Calculated properties

Sc₄Pd₂In₅ (201) surface (space group Pbam) by r2SCAN -> work function φ 3.95 eV
VCoP (101) surface (space group Pnma) by r2SCAN -> work function φ 4.15 eV
TaMo₂B₂ (211) surface (space group P4/mbm) by r2SCAN -> work function φ 4.27 eV
ZnAl₂ (10-10) surface (space group P-3m1) by r2SCAN -> work function φ 4.27 eV
Fe₁₀Al₆B (10-10) surface (space group P-31m) by r2SCAN -> work function φ 4.38 eV
Y4IrTe (space group Pnma), (100) surface by r2SCAN -> work function φ 2.81 eV
Hf₃Zr₂Si₄ (100) surface (space group P2₁/c) by r2SCAN -> work function φ 4.92 eV
Sc₆Mg₃O (10-11) surface (space group R-3m) by r2SCAN -> work function φ 3.53 eV
Hf2Au (space group I4/mmm), (001) surface by r2SCAN -> work function φ 4.52 eV
DyPt8P2 (space group C2/m), (11-2) surface by r2SCAN -> work function φ 5.02 eV
BaMg₂Cu (010) surface (space group Cmcm) by r2SCAN -> work function φ 2.17 eV
ThAl₄Si₂ (041) surface (space group Cmmm) by r2SCAN -> work function φ 3.83 eV
Mg₆Pt (100) surface (space group Cmcm) by r2SCAN -> work function φ 3.45 eV
Sc₅SiTe₄ (310) surface (space group I4/m) by r2SCAN+rVV10 -> work function φ 3.52 eV
Ti5Os (space group C2/m), (010) surface by r2SCAN -> work function φ 4.38 eV
Er₃Tl (110) surface (space group Pnma) by r2SCAN -> work function φ 3.56 eV
SRO (001) surface (space group Pnma) by r2SCAN -> work function φ 4.33 eV [measured: SrRuO3 (perovskite, Pnma): work function = 5.2 eV]
Li₂Sm₂Si₃ (112) surface (space group Cmcm) by r2SCAN -> work function φ 3.68 eV
HfNi4As2 (space group P42/mnm), (201) surface, no spin by r2SCAN -> work function φ 4.54 eV
Sr₂Pd₃In (01-12) surface (space group R-3m) by r2SCAN -> work function φ 3.00 eV
La₃As₂Cl (001) surface (space group Immm) by r2SCAN -> work function φ 1.48 eV
Nb₆AlSn (221) surface (space group Pm-3) by r2SCAN -> work function φ 3.92 eV
NiRh₃ (20-21) surface (space group P6₃/mmc) by r2SCAN -> work function φ 4.93 eV
Y2Ni (space group C2/m), (20-1) surface by r2SCAN -> work function φ 3.33 eV